Simulation summary

Si(111), with one F on each top Si atom, etch step (*Si)3Si• + HCl(g) → (*Si)3SiCl + H(g) (the dangling bond taking Cl from HCl), 1.15 nm² cell by transition-state theory on HSE06-D3(BJ)//r2SCAN+rVV10 (remark: this method missed its lab check on barriers; semilocal DFT tends to lower or remove radicals' barriers) → log10 of the rate of crossing the barrier in s⁻¹ (from the gas at 1 Torr, per free site, 25 °C) -6.0, log10 of the rate of crossing the barrier in s⁻¹ (from the gas at 1 Torr, per free site, 250 °C) -1.7, log10 of the rate of crossing the barrier in s⁻¹ (from the gas at 1 Torr, per free site, 600 °C) 0.8, log10 of the rate constant of crossing the barrier in s⁻¹ (from the adsorbed state, 25 °C) -1.0, log10 of the rate constant of crossing the barrier in s⁻¹ (from the adsorbed state, 250 °C) 4.9, log10 of the rate constant of crossing the barrier in s⁻¹ (from the adsorbed state, 600 °C) 8.1
α-cristobalite SiO2(101) with 4.9 single silanols per nm², reaction O-HfBr3* + H2O → O-HfBr2(OH)* + HBr (co-reactant's ligand exchange; following O-H* + HfBr4 → O-HfBr3* + HBr; the grafted Hf is bonded to one O and one OH of the surface), 1.63 nm² cell by transition-state theory on ωB97M-V//r2SCAN+rVV10 (remark: r2SCAN+rVV10 missed its lab check on barriers; the products lie above the transition state) → log10 of the rate of crossing the barrier in s⁻¹ (from the gas at 1 Torr, per free site, 200 °C) 3.0, log10 of the rate of crossing the barrier in s⁻¹ (from the gas at 1 Torr, per free site, 300 °C) 3.1, log10 of the rate of crossing the barrier in s⁻¹ (from the gas at 1 Torr, per free site, 400 °C) 3.2, log10 of the rate constant of crossing the barrier in s⁻¹ (from the adsorbed state, 100 °C) 1.3, log10 of the rate constant of crossing the barrier in s⁻¹ (from the adsorbed state, 200 °C) 4.0, log10 of the rate constant of crossing the barrier in s⁻¹ (from the adsorbed state, 300 °C) 5.8